crystal	space group	case	method	share of the lattice thermal conductivity that is tunnelling between modes at 300 K by the Boltzmann equation in a learned potential [%]	share of the heat-carrying phonons' scattering that is by four-phonon collisions at 300 K by the Boltzmann equation in a learned potential [%]	free path beyond which half of the heat is carried at 300 K by the Boltzmann equation in a learned potential [nm]	lattice thermal conductivity along a at 300 K by the Boltzmann equation in a learned potential [W/(m K)]	lattice thermal conductivity along b at 300 K by the Boltzmann equation in a learned potential [W/(m K)]	lattice thermal conductivity along c at 300 K by the Boltzmann equation in a learned potential [W/(m K)]
SmCu3FeHfTi2O12	P-1, #2	temperature: 300	Boltzmann equation in PET-OMat, on a structure that the potential relaxed and DFT didn't	34.37	13.4	3.2	2.37	2.30	2.29
NaGa2GeAs2P	R3m, #160	temperature: 300	Boltzmann equation in PET-MAD, on a structure that the potential relaxed and DFT didn't	1.55	15.5	29.2	7.89	7.89	1.48
NiPtTeO6	P312, #149	temperature: 300	Boltzmann equation in PET-OMat, on a structure that the potential relaxed and DFT didn't	1.41	5.8	46.2	13.73	13.73	6.07
MgBeTe2	Pna2_1, #33	temperature: 300	Boltzmann equation in PET-MAD, on a structure that the potential relaxed and DFT didn't	0.54	12.1	117.4	13.94	14.06	14.94